Crystal & Space group & Case & Functional & Remark & Result \\
\hline
isolated neutral As–Nb atom pair & - & collision treated classically, repulsive wall only, lowest state found, as a function of relative translational energy & scalar-relativistic MP2 & not checked against measurements & elastic momentum-transfer cross section Q$_{m}$ at 100 eV 4.48 Å²; elastic momentum-transfer cross section Q$_{m}$ at 300 eV 2.78 Å²; elastic momentum-transfer cross section Q$_{m}$ at 1000 eV 1.48 Å²; elastic momentum-transfer cross section Q$_{m}$ at 3000 eV 0.797 Å² \\
dissociation of adsorbed Al(Me-amd)Cl2 into adsorbed AlCl2 and adsorbed Me-amd on the Al/Rh-terminated (110) surface of RhAl & - & Me-amd: N,N'-dimethylacetamidinate & harmonic transition-state theory on RPBE//rev-vdW-DF2 & - & base-10 logarithm of the forward reaction rate constant in s⁻¹ at 200 °C 12.8; base-10 logarithm of the forward reaction rate constant in s⁻¹ at 300 °C 12.9; base-10 logarithm of the forward reaction rate constant in s⁻¹ at 400 °C 13.0; log10 of the fraction of gas-phase collisions with the surface that lead to reaction at 300 °C -9.0 \\
WC & P$\bar{6}$m2 & sodium diffusing by the vacancy mechanism, on the W sublattice, in a pair with one W vacancy & RPBE on r2SCAN geometries & the same calculation in r2SCAN missed its lab check; may not be converged with the cell's size & activation energy of diffusion at a fixed vacancy concentration 2.69 eV \\
cyclo[CH(CH$_{2}$CH$_{3}$)CH$_{2}$CH$_{2}$CH$_{2}$CH$_{2}$CH$_{2}$]_ads → cyclo[C(CH$_{2}$CH$_{3}$)CH$_{2}$CH$_{2}$CH$_{2}$CH$_{2}$CH$_{2}$]_ads + H_ads at the ruthenium (0001) surface & - & - & harmonic transition-state theory on optB88-vdW//rev-vdW-DF2 & the same calculation in rev-vdW-DF2 missed its lab check on barriers & base-10 logarithm of the forward reaction rate constant in s⁻¹ at 200 °C 2.9; base-10 logarithm of the forward reaction rate constant in s⁻¹ at 300 °C 4.7; base-10 logarithm of the forward reaction rate constant in s⁻¹ at 400 °C 6.0; 300 °C reverse rate constant per site at unit coverages, log10(k/s⁻¹) 6.4; log10 of the fraction of gas-phase collisions with the surface that lead to reaction at 300 °C -2.8 \\
free-standing ($\bar{1}$11) slab of monoclinic (P21/c) Hf$_{0.5}$Zr$_{0.5}$O$_{2}$ with 4 cation layers & - & Hf planes alternating with Zr planes, no capping or adsorbates & r2SCAN+rVV10 & not checked against measurements & effective CN in cation plane 1, numbered from the surface inward and averaged over both faces 5.8; effective CN in cation plane 2, numbered from the surface inward and averaged over both faces 6.8 \\
adsorbate-free Rh (111) facet & - & intact adsorbed C2H4, surface concentration Γ = 1.01 nm⁻² & r2SCAN on r2SCAN+rVV10 geometries & - & work function (WF) of the surface with the adsorbed species 4.68 eV \\
pristine TiN(100) & - & (2,4-dimethylpentadienyl)(ethylcyclopentadienyl)ruthenium adsorbed on a full inhibitor layer of butanal (bound by butanal → C4H7O* + ½ H2; 5.6 per nm²), less one molecule per cell,, 1.78 nm² periodic slab, gas held at 10 Pa & transition-state theory on optB88-vdW//r2SCAN+rVV10 & not checked against measurements; with estimated vibrations & log10 of the equilibrium fractional coverage by the intact molecule at 250 °C, ignoring reactions -6.8 \\
gaseous Ir(SiCl3)(CO)3 & - & - & ωB97X-D3(BJ) & - & total dipole moment 4.03 D \\
V_O in amorphous In-Zn-O (In:Zn = 1:5 at. ratio) & - & 150-atom supercell, sample 2 & HSE06 + transition-state theory with r2SCAN prefactors & a learned potential made the glass; not checked against measurements; a lower path may be missing & activation energy for defect diffusion (charge +2, 100–400 °C) 1.77 eV; lg(D$_{0}$ / cm² s⁻¹), charge state +2, Arrhenius fit over 100–400 °C -0.3 \\
non-crystalline In-Ga oxide of metal composition In:Ga = 1:2 & - & O atom (bonded to 2 In and 1 Ga; 3.94 Å from the defect) at interstitial H (charge +1; as a hydroxyl; nearest metals Ga at 2.3 Å, In at 2.5 Å, In at 2.5 Å, Ga at 2.7 Å and Ga at 2.9 Å) & HSE06 on r2SCAN geometries & such values missed their lab check; a learned potential made the glass & electric quadrupole coupling constant C_Q of the O-17 nucleus 4.76 MHz \\
gaseous Mo(NH2)4 & - & - & PBE0-D3(BJ) & - & E(S = 1) − E(S = 0) 24.2 kJ/mol \\
Al$_{3}$Ru$_{2}$ & I4/mmm & vacant aluminum site (Va$_{Al}$) & DFT (PBEsol) & the same calculation in r2SCAN missed its lab check on diffusion in compounds; a lower path may exist; uses lower magnetic states in which it wasn't relaxed & E$_{m}$ along c 2.01 eV; E$_{a}$ of diffusion along [001], formation energy included, stoichiometric material at 300 °C 4.24 eV \\
gaseous SiH(NH2)2 & - & name: diamidohydridosilicon & ωB97M-V//ωB97X-D3(BJ) & - & E(cation//cation) − E(cation//neutral) -1.47 eV; anion relaxation energy (E$_{relaxed}$ − E$_{neutral}$ geometry) -0.75 eV \\
Co & P63/mmc & free-standing 2.97 nm thick (0001) film, 15 atomic layers, 300 K, current along [1-100] & r2SCAN on rescaled PBEsol geometries & not checked against measurements & ballistic conductance per unit width 38.8 G₀/nm; ballistic conductance per unit cross-sectional area 1.00 ×10¹⁵ S/m²; area-normalized ballistic conductance relative to bulk 0.974; electrical conductivity normalized to the bulk value for the same constant relaxation time 1.03; percentage of ballistic conductance carried by majority-spin electrons 51 % \\
Ni$_{4}$YP$_{2}$ & P4$_{2}$/mnm & at the r2SCAN equilibrium geometry & LAK & - & resistivity–mean free path product for transport along a, constant-λ approximation 18.5 ×10⁻¹⁶ Ω m²; ρ₀λ product along c (constant mean free path approximation) 13.3 ×10⁻¹⁶ Ω m²; ρλ product (constant mean free path, from the direction-averaged conductivity) 16.4 ×10⁻¹⁶ Ω m² \\
amorphous Si3N4 with 4.3 F and 4.3 NH per nm² & - & MoF6 adsorbed, 1.16 nm² cell, gas at 10 Pa & transition-state theory on r2SCAN+rVV10 & not checked against measurements; one patch of a glass that a learned potential made; the slab has a lower form & log10 of the equilibrium fractional coverage by the intact molecule at 250 °C, ignoring reactions -8.5 \\